Simulation summary

Task: estimate the PBEsol result for the (0 1 0) surface plane of InAl3N4 (Cm) (4.8 Å thick layer).
Answer: surface energy 2.08 J/m²

Q: What does rev-vdW-DF2 give for TaWTi6C8 (P2/m)?
A: The density of states within about 0.4 eV of the Fermi level is 0.268 states/eV per atom and the energy of mixing from WTi3C4 and TaTi3C4 in the R-3m structure is 0.549 meV/atom.

Task: estimate the r2SCAN result for TiAu4 (I4/m) (remark: doubtful).
Answer: density of states within about 0.2 eV of the Fermi level 0.446 states/eV per atom

Task: estimate the PBE result for Lu2VAsS8 (I-4m2) (remark: doubtful: it includes the strain energy of another functional's geometry).
Answer: formation energy -0.95 eV per atom

Q: What does r2SCAN give for a V_Zn^0 center (4-fold site) in Zn2Sn3O8 (P63mc) (supercell of 26 atoms)?
A: The mean outward shift of the defect site's first shell of neighbours is 0.124 Å and the largest shift of a host atom is 0.165 Å.

Task: estimate the PBE result for the (1 1 0) surface plane of AgTaS3 (Cmcm) (13.2 Å thick layer).
Answer: ionization energy 5.55 eV

Task: estimate the PBEsol result for a V_Al^0 center in Na3AlGeSe (Cc) (supercell of 24 atoms) (remark: doubtful: the moment doesn't fit the electron count, so bands are partly filled on this k-mesh).
Answer: net spin moment of the cell 0.778 μB and largest spin moment on one atom 0.053 μB

Task: estimate the r2SCAN+D3(BJ) result for NaAg3Sb4Se7S (R3m) (remark: doubtful: it includes the strain energy of another functional's geometry).
Answer: energy of mixing from Ag4Sb4Se7S and Na4Sb4Se7S in the R3m structure 7.448 meV/atom

Q: What does PBEsol give for the (11-20) surface plane of yttrium hypocarbide electride (R-3m) (7.1 Å thick layer)?
A: The calculated band gap is 0.00 eV.
As measured, bulk Y2C (R-3m) has a band gap of 0 eV (metallic, no gap).

Task: estimate the PBE+D3(BJ) result for a sheet of TaPtS3Se (Pm) (1 layer) (remark: doubtful).
Answer: work function 4.95 eV

Task: estimate the rVV10 result for a V_S^0 center (site 3 of 4) in Zr3PtS4Te4 (Pm) (24-atom cell, μ_i = μ_i(pure element)).
Answer: formation energy 3.89 eV

Task: estimate the rSCAN result for a sheet of ZrSeTe (R3m) (1-layer slab) (remark: doubtful).
Answer: ionization energy 5.80 eV

Task: estimate the PBE result for CdSnP2 (R3m) (remark: doubtful: it includes the strain energy of another functional's geometry).
Answer: formation energy -0.04 eV per atom
Experiment gives CdSnP2 (I-42d) a formation enthalpy of -89.8 kJ/mol.

Task: estimate the LDA result for a (110) film of PbSe (about 15 Å thick, with Cd for the outermost Pb).
Answer: electron affinity 4.98 eV

Task: estimate the PBE result for a Li_i^0 center in AlIn3P4 (P-43m) (supercell of 32 atoms).
Answer: largest shift of a host atom 0.075 Å

Task: estimate the PBEsol result for the (11-20) surface plane of Mg3ZnS4 (R-3m) (3.6 Å thick layer).
Answer: electron affinity 3.19 eV